Computed values

| Crystal | Space group | System | measured | Theory | Result |
|---|---|---|---|---|---|
| ZrSc2Te3 | #166 | - | - | r2SCAN+rVV10 | density ρ 6.32 g cm⁻³; signed distance to the hull of all other phases (positive above) 90 meV/atom; E_coh per atom 4.82 eV/atom; density of states at the Fermi level 0.53 per eV per atom |
| Ge | #92 | - | Ge (diamond structure, Fd-3m): cohesive energy 372 kJ/mol; Ge (α, Fd-3m): density 5.32 g/cm³ | r²SCAN | density ρ 5.18 g cm⁻³; E_coh per atom 3.84 eV/atom |
| CoTiB | #189 | - | - | r²SCAN | density ρ 6.44 g cm⁻³; signed distance to the hull of all other phases (positive above) 17 meV/atom; E_coh per atom 5.88 eV/atom; density of states at the Fermi level 0.27 per eV per atom |
| PdNa2P2 | #63 | no spin | - | r2SCAN+rVV10 | density ρ 3.36 g cm⁻³; E_coh per atom 3.14 eV/atom; density of states at the Fermi level 0.416 per eV per atom |
| Nb2Ti6CN7 | #44 | - | - | r²SCAN | density ρ 6.11 g cm⁻³; E_coh per atom 6.79 eV/atom; density of states at the Fermi level 0.382 per eV per atom |
| SnBa3Te4 | #25 | - | - | r²SCAN | density ρ 5.15 g cm⁻³; signed distance to the hull of all other phases (positive above) 39 meV/atom; E_coh per atom 3.93 eV/atom |
| 1T-SiTe2 | #164 | - | SiTe2 (phase not stated): density 4.39 g/cm³ | rev-vdW-DF2 | density ρ 5.67 g cm⁻³; signed distance to the hull of all other phases (positive above) 77 meV/atom; density of states at the Fermi level 0.56 per eV per atom |
| Sr2ZrTiB4O12 | #148 | - | - | r²SCAN | density ρ 3.89 g cm⁻³; signed distance to the hull of all other phases (positive above) 11 meV/atom; E_coh per atom 6.75 eV/atom |
| Be8Ni4Co | #12 | - | - | r²SCAN | density ρ 5.52 g cm⁻³; signed distance to the hull of all other phases (positive above) 14 meV/atom; E_coh per atom 4.49 eV/atom; density of states at the Fermi level 0.23 per eV per atom |
| Al5CuWTa | #25 | - | - | r²SCAN | density ρ 7.87 g cm⁻³; signed distance to the hull of all other phases (positive above) 59 meV/atom; E_coh per atom 4.95 eV/atom; density of states at the Fermi level 0.24 per eV per atom |
| AuTa | #129 | - | - | r²SCAN | density ρ 17.89 g cm⁻³; signed distance to the hull of all other phases (positive above) 57 meV/atom; E_coh per atom 5.78 eV/atom; density of states at the Fermi level 0.74 per eV per atom |
| CuOs2Ru3V3Ge | #160 | - | - | r²SCAN | density ρ 12.17 g cm⁻³; signed distance to the hull of all other phases (positive above) 63 meV/atom; E_coh per atom 5.95 eV/atom; density of states at the Fermi level 0.15 per eV per atom |
| Ca4O2F6 | #65 | - | - | r2SCAN+rVV10 | density ρ 3.23 g cm⁻³; signed distance to the hull of all other phases (positive above) 34 meV/atom; E_coh per atom 5.40 eV/atom |
| WSn2S2 | #187 | - | - | vdW-DF-cx | density ρ 7.23 g cm⁻³; signed distance to the hull of all other phases (positive above) 98 meV/atom; density of states at the Fermi level 0.29 per eV per atom |
| ReP | P-6m2 | - | ReP (phase not stated): density 12 g/cm³ | r²SCAN | density ρ 12.73 g cm⁻³; signed distance to the hull of all other phases (positive above) 244 meV/atom; E_coh per atom 5.62 eV/atom; density of states at the Fermi level 0.51 per eV per atom |
| Al3B8 | #65 | - | - | r²SCAN | density ρ 2.81 g cm⁻³; E_coh per atom 5.49 eV/atom; density of states at the Fermi level 0.146 per eV per atom |
| Bi2O5Te | #8 | - | Bi2O5Te (smirnite, Aem2): density 7.78 g/cm³ (specific gravity) | r²SCAN | density ρ 7.93 g cm⁻³; signed distance to the hull of all other phases (positive above) 66 meV/atom; E_coh per atom 3.83 eV/atom |
| Cu3Ir13Y8 | #166 | - | - | r²SCAN | density ρ 13.44 g cm⁻³; signed distance to the hull of all other phases (positive above) 33 meV/atom; E_coh per atom 6.47 eV/atom; density of states at the Fermi level 0.66 per eV per atom |
| ScHf3N4 | R-3m | - | - | LDA | density ρ 11.94 g cm⁻³; signed distance to the hull of all other phases (positive above) 13 meV/atom; density of states at the Fermi level 0.27 per eV per atom |
| HgH2PO4 | #14 | - | density 4.7 g/cm³ (single crystal) | r2SCAN+rVV10 | density ρ 5.08 g cm⁻³; signed distance to the hull of all other phases (positive above) 14 meV/atom; E_coh per atom 4.07 eV/atom |
| Hf5Mg3N8 | #166 | - | - | r²SCAN | density ρ 9.96 g cm⁻³; signed distance to the hull of all other phases (positive above) 21 meV/atom; density of states at the Fermi level 0.13 per eV per atom |
| P2O5 | #62 | - | P2O5 (M (rhombohedral), R3c): density 2.284 g/cm³ (293 K, pycnometry); P2O5 (phase not stated): cohesive energy 3385.8 kJ/mol (atomization enthalpy from thermochemical formation enthalpies) | r²SCAN | density ρ 3.64 g cm⁻³; signed distance to the hull of all other phases (positive above) 79 meV/atom; E_coh per atom 5.01 eV/atom |
| SnTiTl4O6 | #11 | - | - | r2SCAN+U | density ρ 8.88 g cm⁻³; signed distance to the hull of all other phases (positive above) 71 meV/atom |
| Mo6IrGe | Pm-3 | - | - | r²SCAN | density ρ 11.48 g cm⁻³; signed distance to the hull of all other phases (positive above) 21 meV/atom; E_coh per atom 5.72 eV/atom; density of states at the Fermi level 0.47 per eV per atom |